{"compound": "CdSbAsO6", "space_group": "#163", "method": "r2SCAN shifted to the HSE06 gap", "direct optical absorption onset E_onset at 1 μm⁻¹ [eV]": 4.09, "calculated optical absorption onset relative to E_g [eV]": 0.34, "direct optical absorption onset E_onset at 10 μm⁻¹ [eV]": 5.23, "direct absorption coefficient at 589 nm [per μm]": 0.00, "theoretical maximum power conversion efficiency of a 0.5 μm thick solar cell from direct absorption [%]": 0.0}
{"compound": "BaMnS2O8", "space_group": "#148", "method": "r2SCAN+U shifted to the HSE06 gap", "direct optical absorption onset E_onset at 1 μm⁻¹ [eV]": 7.41, "calculated optical absorption onset relative to E_g [eV]": 1.10, "direct optical absorption onset E_onset at 10 μm⁻¹ [eV]": 8.07, "direct absorption coefficient at 589 nm [per μm]": 0.00, "theoretical maximum power conversion efficiency of a 0.5 μm thick solar cell from direct absorption [%]": 0.0}
{"compound": "CdBeSe2", "space_group": "Pna21", "method": "r2SCAN shifted to the HSE06 gap", "direct optical absorption onset E_onset at 1 μm⁻¹ [eV]": 2.89, "calculated optical absorption onset relative to E_g [eV]": 0.07, "direct optical absorption onset E_onset at 10 μm⁻¹ [eV]": 3.90, "direct absorption coefficient at 589 nm [per μm]": 0.00, "theoretical maximum power conversion efficiency of a 0.5 μm thick solar cell from direct absorption [%]": 5.8}
{"compound": "PbZrO3 (lead zirconate)", "space_group": "#140", "method": "r2SCAN shifted to the HSE06 gap", "direct optical absorption onset E_onset at 1 μm⁻¹ [eV]": 3.33, "calculated optical absorption onset relative to E_g [eV]": 0.21, "direct optical absorption onset E_onset at 10 μm⁻¹ [eV]": 4.46, "direct absorption coefficient at 589 nm [per μm]": 0.00, "theoretical maximum power conversion efficiency of a 0.5 μm thick solar cell from direct absorption [%]": 1.9}
{"compound": "YBO3 (yttrium borate)", "space_group": "#167", "method": "r2SCAN shifted to the HSE06 gap", "direct optical absorption onset E_onset at 1 μm⁻¹ [eV]": 7.14, "calculated optical absorption onset relative to E_g [eV]": 0.09, "direct optical absorption onset E_onset at 10 μm⁻¹ [eV]": 8.05, "direct absorption coefficient at 589 nm [per μm]": 0.00, "theoretical maximum power conversion efficiency of a 0.5 μm thick solar cell from direct absorption [%]": 0.0}
{"compound": "HgKIBr2", "space_group": "#11", "method": "r2SCAN+rVV10 shifted to the HSE06 gap", "direct optical absorption onset E_onset at 1 μm⁻¹ [eV]": 3.03, "calculated optical absorption onset relative to E_g [eV]": 0.02, "direct optical absorption onset E_onset at 10 μm⁻¹ [eV]": 3.63, "direct absorption coefficient at 589 nm [per μm]": 0.00, "theoretical maximum power conversion efficiency of a 0.5 μm thick solar cell from direct absorption [%]": 4.1}
{"compound": "Rb3Co(NO3)Cl4", "space_group": "Pnma", "method": "r2SCAN+U shifted to the HSE06 gap", "direct optical absorption onset E_onset at 1 μm⁻¹ [eV]": 5.10, "calculated optical absorption onset relative to E_g [eV]": 0.26, "direct optical absorption onset E_onset at 10 μm⁻¹ [eV]": 5.22, "direct absorption coefficient at 589 nm [per μm]": 0.00, "theoretical maximum power conversion efficiency of a 0.5 μm thick solar cell from direct absorption [%]": 0.0}
{"compound": "NdCaKCl6", "space_group": "#163", "method": "r2SCAN+rVV10 shifted to the HSE06 gap", "remark": "4f levels left out", "direct optical absorption onset E_onset at 1 μm⁻¹ [eV]": 6.52, "calculated optical absorption onset relative to E_g [eV]": 0.10, "direct optical absorption onset E_onset at 10 μm⁻¹ [eV]": 6.63, "direct absorption coefficient at 589 nm [per μm]": 0.00, "theoretical maximum power conversion efficiency of a 0.5 μm thick solar cell from direct absorption [%]": 0.0}
{"compound": "LiNbO3-type magnesium titanate", "space_group": "#161", "method": "r2SCAN shifted to the HSE06 gap", "direct optical absorption onset E_onset at 1 μm⁻¹ [eV]": 5.32, "calculated optical absorption onset relative to E_g [eV]": 0.20, "direct optical absorption onset E_onset at 10 μm⁻¹ [eV]": 5.34, "direct absorption coefficient at 589 nm [per μm]": 0.00, "theoretical maximum power conversion efficiency of a 0.5 μm thick solar cell from direct absorption [%]": 0.0}
{"compound": "TiNb2O7 (titanium niobium oxide)", "space_group": "#1", "method": "r2SCAN shifted to the HSE06 gap", "direct optical absorption onset E_onset at 1 μm⁻¹ [eV]": 4.09, "calculated optical absorption onset relative to E_g [eV]": 0.45, "direct optical absorption onset E_onset at 10 μm⁻¹ [eV]": 4.60, "direct absorption coefficient at 589 nm [per μm]": 0.00, "theoretical maximum power conversion efficiency of a 0.5 μm thick solar cell from direct absorption [%]": 0.0}
{"compound": "PmF3 (promethium(III) fluoride)", "space_group": "#139", "method": "r2SCAN shifted to the HSE06 gap", "remark": "4f levels left out", "direct optical absorption onset E_onset at 1 μm⁻¹ [eV]": 8.07, "calculated optical absorption onset relative to E_g [eV]": 0.84, "direct optical absorption onset E_onset at 10 μm⁻¹ [eV]": 9.10, "direct absorption coefficient at 589 nm [per μm]": 0.00, "theoretical maximum power conversion efficiency of a 0.5 μm thick solar cell from direct absorption [%]": 0.0}
{"compound": "HfBa2S4", "space_group": "#11", "method": "r2SCAN+rVV10 shifted to the HSE06 gap", "direct optical absorption onset E_onset at 1 μm⁻¹ [eV]": 3.77, "calculated optical absorption onset relative to E_g [eV]": 0.33, "direct optical absorption onset E_onset at 10 μm⁻¹ [eV]": 4.22, "direct absorption coefficient at 589 nm [per μm]": 0.00, "theoretical maximum power conversion efficiency of a 0.5 μm thick solar cell from direct absorption [%]": 0.6}
{"compound": "C15H11ClO", "space_group": "#2", "method": "r2SCAN+rVV10 shifted to the HSE06 gap", "direct optical absorption onset E_onset at 1 μm⁻¹ [eV]": 3.16, "calculated optical absorption onset relative to E_g [eV]": 0.15, "direct optical absorption onset E_onset at 10 μm⁻¹ [eV]": 3.27, "direct absorption coefficient at 589 nm [per μm]": 0.00, "theoretical maximum power conversion efficiency of a 0.5 μm thick solar cell from direct absorption [%]": 3.2}
{"compound": "Rb3BS3", "space_group": "P21/c", "method": "r2SCAN+rVV10 shifted to the HSE06 gap", "direct optical absorption onset E_onset at 1 μm⁻¹ [eV]": 3.76, "calculated optical absorption onset relative to E_g [eV]": 0.06, "direct optical absorption onset E_onset at 10 μm⁻¹ [eV]": 4.62, "direct absorption coefficient at 589 nm [per μm]": 0.00, "theoretical maximum power conversion efficiency of a 0.5 μm thick solar cell from direct absorption [%]": 0.3}
{"compound": "MgNiO3", "space_group": "R-3", "method": "r2SCAN+U shifted to the HSE06 gap", "direct optical absorption onset E_onset at 1 μm⁻¹ [eV]": 3.15, "calculated optical absorption onset relative to E_g [eV]": 0.03, "direct optical absorption onset E_onset at 10 μm⁻¹ [eV]": 3.21, "direct absorption coefficient at 589 nm [per μm]": 0.00, "theoretical maximum power conversion efficiency of a 0.5 μm thick solar cell from direct absorption [%]": 3.1}
{"compound": "SrMn3P4O14", "space_group": "#14", "method": "r2SCAN+U shifted to the HSE06 gap", "direct optical absorption onset E_onset at 1 μm⁻¹ [eV]": 6.05, "calculated optical absorption onset relative to E_g [eV]": 0.83, "direct optical absorption onset E_onset at 10 μm⁻¹ [eV]": 7.88, "direct absorption coefficient at 589 nm [per μm]": 0.00, "theoretical maximum power conversion efficiency of a 0.5 μm thick solar cell from direct absorption [%]": 0.0}
{"compound": "KMg3AlSi3O12H2", "space_group": "#1", "method": "r2SCAN shifted to the HSE06 gap", "direct optical absorption onset E_onset at 1 μm⁻¹ [eV]": 6.23, "calculated optical absorption onset relative to E_g [eV]": 0.10, "direct optical absorption onset E_onset at 10 μm⁻¹ [eV]": 8.64, "direct absorption coefficient at 589 nm [per μm]": 0.00, "theoretical maximum power conversion efficiency of a 0.5 μm thick solar cell from direct absorption [%]": 0.0}
{"compound": "MnCoP2O7", "space_group": "#1", "method": "r2SCAN+U shifted to the HSE06 gap", "direct optical absorption onset E_onset at 1 μm⁻¹ [eV]": 5.19, "calculated optical absorption onset relative to E_g [eV]": 0.62, "direct optical absorption onset E_onset at 10 μm⁻¹ [eV]": 7.23, "direct absorption coefficient at 589 nm [per μm]": 0.00, "theoretical maximum power conversion efficiency of a 0.5 μm thick solar cell from direct absorption [%]": 0.0}
{"compound": "K2RbSeF", "space_group": "#123", "method": "r2SCAN+rVV10 shifted to the HSE06 gap", "direct optical absorption onset E_onset at 1 μm⁻¹ [eV]": 3.18, "calculated optical absorption onset relative to E_g [eV]": 0.05, "direct optical absorption onset E_onset at 10 μm⁻¹ [eV]": 4.13, "direct absorption coefficient at 589 nm [per μm]": 0.00, "theoretical maximum power conversion efficiency of a 0.5 μm thick solar cell from direct absorption [%]": 2.8}
{"compound": "CrBiKCl6", "space_group": "#15", "method": "r2SCAN+U+rVV10 shifted to the HSE06 gap", "direct optical absorption onset E_onset at 1 μm⁻¹ [eV]": 3.19, "calculated optical absorption onset relative to E_g [eV]": 0.05, "direct optical absorption onset E_onset at 10 μm⁻¹ [eV]": 4.28, "direct absorption coefficient at 589 nm [per μm]": 0.00, "theoretical maximum power conversion efficiency of a 0.5 μm thick solar cell from direct absorption [%]": 0.9}
{"compound": "C2H18F6N8O2Si", "space_group": "P-1", "method": "r2SCAN+rVV10 shifted to the HSE06 gap", "direct optical absorption onset E_onset at 1 μm⁻¹ [eV]": 7.17, "calculated optical absorption onset relative to E_g [eV]": 0.34, "direct optical absorption onset E_onset at 10 μm⁻¹ [eV]": 7.38, "direct absorption coefficient at 589 nm [per μm]": 0.00, "theoretical maximum power conversion efficiency of a 0.5 μm thick solar cell from direct absorption [%]": 0.0}
{"compound": "RbCdBr3", "space_group": "Pnma", "method": "r2SCAN+rVV10 shifted to the HSE06 gap", "direct optical absorption onset E_onset at 1 μm⁻¹ [eV]": 4.25, "calculated optical absorption onset relative to E_g [eV]": 0.16, "direct optical absorption onset E_onset at 10 μm⁻¹ [eV]": 5.05, "direct absorption coefficient at 589 nm [per μm]": 0.00, "theoretical maximum power conversion efficiency of a 0.5 μm thick solar cell from direct absorption [%]": 0.0}
{"compound": "Li6Rb5B11O22", "space_group": "#5", "method": "r2SCAN shifted to the HSE06 gap", "direct optical absorption onset E_onset at 1 μm⁻¹ [eV]": 7.04, "calculated optical absorption onset relative to E_g [eV]": 0.95, "direct optical absorption onset E_onset at 10 μm⁻¹ [eV]": 8.22, "direct absorption coefficient at 589 nm [per μm]": 0.00, "theoretical maximum power conversion efficiency of a 0.5 μm thick solar cell from direct absorption [%]": 0.0}
{"compound": "Nb2ZrZnO8", "space_group": "#3", "method": "r2SCAN shifted to the HSE06 gap", "direct optical absorption onset E_onset at 1 μm⁻¹ [eV]": 4.96, "calculated optical absorption onset relative to E_g [eV]": 0.10, "direct optical absorption onset E_onset at 10 μm⁻¹ [eV]": 5.20, "direct absorption coefficient at 589 nm [per μm]": 0.00, "theoretical maximum power conversion efficiency of a 0.5 μm thick solar cell from direct absorption [%]": 0.0}